Simulation summary

Crystal; Symmetry; Case; Method; Remark; Result
indium zinc oxide (amorphous, 1 In per 1 Zn); -; "Zn atom (neighbours O at 1.93, 1.95 and 2.06 Å; H at 1.71 Å; nearest metal Zn at 2.82 Å; 1.71 Å from the defect) at an O vacancy holding two H (charge +1; as two H on metals; the missing O was bonded to 2 In and 1 Zn; nearest metals Zn at 1.8 Å, In at 2.1 Å, In at 2.2 Å, In at 3.2 Å and In at 3.4 Å)"; LAK on r2SCAN geometries; "a learned potential made the glass; the structure isn't a minimum in HSE06; this form is never the stable one in HSE06"; "s-channel spin population in the atom's projector augmented-wave sphere 0.000 electrons; spin-up minus spin-down p occupancy of the atom's PAW sphere 0.021 electrons; local d spin magnetization in the PAW sphere 0.048 electrons"
gas-phase reaction [Ga(vinyl)3]2 → 2 Ga(vinyl)3; -; -; a collision-limit estimate on ωB97M(2)//PBE0-D3(BJ); "not checked against measurements; the dimer is a loose pair; at the collision or kT/h limit"; log10 of the upper limit to the high-pressure-limit rate constant (s⁻¹) at 300 °C 13.1
O-deficient site (V_O) with added N close to the a-SiO2/a-InGaZnO4 interface; -; 0.7 Å into the amorphous InGaZnO4 from interface 2; HISS; "one site in one model; a lower structure may be missing; includes a wider rearrangement of the stack; its depth differs with its charge; not checked against measurements"; E_bind of N (isolated-atom reference, positive = stable against loss of the atom), E_F at the amorphous InGaZnO4 VBM 2.49 eV
an isolated pair of neutral Sr and Ag atoms; -; lowest electronic state found; scalar-relativistic r2SCAN; -; "gap from the lowest to the next electron configuration found with the atoms 0.8 Å apart 0.38 eV; gap from the lowest to the next electron configuration found with the atoms 0.9 Å apart 0.69 eV; gap from the lowest to the next electron configuration found with the atoms 1 Å apart 0.72 eV; gap from the lowest to the next electron configuration found with the atoms 1.1 Å apart 0.69 eV; gap from the lowest to the next electron configuration found with the atoms 1.2 Å apart 0.59 eV; gap from the lowest to the next electron configuration found with the atoms 1.3 Å apart 0.45 eV"
orthorhombic Cu3Al; #59; (001) top surface, current in that plane and perpendicular to [100], single crystal with fully diffuse surfaces, with the a axis shorter than b; r2SCAN + a Boltzmann size-effect model; "not checked against measurements; its bulk resistivity comes from a calculation that missed its lab check"; "thin-film resistivity at 295 K and 5 nm thickness 9.74 μΩ cm; thin-film resistivity at 295 K and 10 nm thickness 7.78 μΩ cm; thin-film resistivity at 295 K and 20 nm thickness 6.57 μΩ cm"
4H-SiC; P63mc; Mg on Si's site, 4H polytype, charge 0, spin 1, on the quasi-cubic site of Si, about Cs symmetry; DD-PBE0 on HSE06 geometries; "such values missed their lab check; not corrected for spin contamination"; "ZFS parameter D (spin-spin only) 1521 MHz; absolute value of the rhombic ZFS parameter E (spin-spin part) 164 MHz"
alpha-quartz SiO2; P3221; Ag on Si's site, charge -2, spin 1/2, about C2 symmetry, nucleus: O with 2 Si at 1.59 to 1.64 Å, 4.67 Å from the atom with the most spin, mean of 2 alike; DD-PBE0 on HSE06 geometries; -; "¹⁷O A_iso -2.52 MHz; A_dip(¹⁷O) (A∥ = A_iso + 2A_dip) -0.42 MHz; ¹⁷O quadrupole coupling constant -5.35 MHz; Voronoi atomic spin population ρ 0.002 electrons"
rock salt GaN with Zn on 4.17% of the cation sites and Ti on 4.17% of the cation sites; -; stress-free, one quasi-random Ga44Zn2Ti2N48 cell; r2SCAN+rVV10; -; "effective CN of N 6.0; average bond length of N 2.107 Å"